orthorhombic Tb<sub>2</sub>TiO<sub>5</sub>, at 300 K / r²SCAN / phononic part of the thermal conductivity: 7.6 W/(m K) / isotope-pure lattice thermal conductivity (LTC): 7.6 W/(m K) / κ<sub>lat</sub> (grain size 100 nm): 4.2 W/(m K) / lattice thermal diffusivity: 3.2 mm²/s / isochoric heat capacity Cv: 2.37 MJ/(m³ K) / heat-capacity-weighted phonon–phonon linewidth in per cent of frequency: 2.1
tetragonal Zn<sub>2</sub>GeSiN<sub>4</sub> (I-4) / r²SCAN (remark: signs depend on the cell's orientation) / nonlinear optical coefficient d<sub>14</sub>: 4.46 pm/V / nonlinear optical coefficient d<sub>31</sub>: -1.04 pm/V
trigonal CaRu<sub>2</sub>O<sub>6</sub> (P-31m), at 300 K / r²SCAN / median v<sub>g</sub> of heat-carrying phonons along the direction of lowest κ: 1.6 km/s / median phonon scattering time for heat-carrying modes in the direction of poorest heat conduction: 13 ps
half-Heusler YPdSb, hole carriers / r²SCAN + spin-orbit coupling (remark: The undoped crystal's own electrons and holes change the coefficient by 10 μV/K or more up to 10¹⁸ per cm³ at 300 K, up to 10¹⁹ at 600 K and up to 10²⁰ at 900 K, and the second set's often at heavier doping and lower temperature too. Those values hang on the gap, and on giving electrons and holes the same relaxation time. HSE06 gives these bands a gap of 0.34 eV) / highest power factor normalised by the relaxation time at 600 K with a Seebeck coefficient of magnitude no less than 100 microvolts per K: 14 ×10¹⁰ W/(m K² s) / highest power factor normalised by the relaxation time at 900 K with a Seebeck coefficient of magnitude no less than 100 microvolts per K: 29 ×10¹⁰ W/(m K² s)
SrPtGe3 (I4mm) / PBEsol + spin-orbit coupling / plasma energy ħω_p: 4.5 eV / ⟨v_F²⟩^(1/2): 0.74 ×10⁶ m/s / spin-summed density of states at the Fermi energy: 0.28 per eV per atom / λ: 0.39 / electron-phonon coupling parameter for transport: 0.38 / phonon energy at which the cumulative transport electron-phonon coupling reaches half its total: 14 meV
Ba6SnNb4O18 (R-3m), holes / HSE06 + spin-orbit coupling / Seebeck coefficient α for a doping density of 1e+18/cm³ at 300 K: 728 μV/K / Seebeck coefficient α for a doping density of 1e+19/cm³ at 300 K: 530 μV/K / Seebeck coefficient α for a doping density of 1e+20/cm³ at 300 K: 335 μV/K / Seebeck coefficient α for a doping density of 1e+21/cm³ at 300 K: 152 μV/K
SrYScTe4 (P2/m), holes / HSE06 + spin-orbit coupling / Seebeck coefficient α for a doping density of 1e+18/cm³ at 300 K: 350 μV/K / Seebeck coefficient α for a doping density of 1e+19/cm³ at 300 K: 168 μV/K / Seebeck coefficient α for a doping density of 1e+20/cm³ at 300 K: 57 μV/K
monoclinic Mn<sub>2</sub>CrSe<sub>6</sub> (C2/m) / r²SCAN+rVV10 / net magnetic moment μ: 0.92 Bohr magnetons per atom
orthorhombic C<sub>8</sub>H<sub>20</sub>BNaO<sub>4</sub> (P2<sub>1</sub>2<sub>1</sub>2) / r²SCAN+rVV10 and r²SCAN / C44: 3.6 GPa / C55: 3.6 GPa / C66: 1.2 GPa
monoclinic Zn<sub>2</sub>Ge<sub>2</sub>As<sub>3</sub>P (C2), at 600 K / r²SCAN / 3rd-order/2nd-order force ratio in percent for thermal displacements with classical statistics: 24 / percentage of the inverse lifetime of heat-carrying phonons due to four-phonon collisions: 15 / percentage of lattice thermal conductivity from wave-like tunnelling: 2
LiMnVF6 (P42nm) / r²SCAN+U / average on-site force constant of Li: 40 N/m / average on-site force constant of Mn: 170 N/m / average on-site force constant of V: 406 N/m / average on-site force constant of F: 112 N/m
B1 NaBr, at 300 K / r²SCAN+rVV10 / phononic part of the thermal conductivity: 3.7 W/(m K) / isotope-pure lattice thermal conductivity (LTC): 3.7 W/(m K) / κ<sub>lat</sub> (grain size 100 nm): 2.5 W/(m K) / lattice thermal diffusivity: 2.4 mm²/s / isochoric heat capacity Cv: 1.57 MJ/(m³ K) / heat-capacity-weighted phonon–phonon linewidth in per cent of frequency: 4.7; vs lab value: thermal conductivity = 2.38 W/(m K) (298 K)